First-principles data

* hexagonal GaN, complex formed by a Be dopant on a Ga site and a vacant N site (BeGa–VN), charge +1, spin 1/2, about C3v symmetry, nucleus: Ga with 4 N at 1.93 to 1.98 Å, 3.08 Å from the atom with the most spin, mean of 6 alike: HSE06 (remark: this charge is never the stable one; rough, as it's sensitive to the k-mesh; the isotropic part lacks core polarization) gallium-69 hyperfine parameter along the principal axis of weakest coupling 22.7 MHz, gallium-69 hyperfine parameter along the principal axis of second-strongest coupling 23.1 MHz, principal value of A(⁶⁹Ga) with the greatest magnitude 27.1 MHz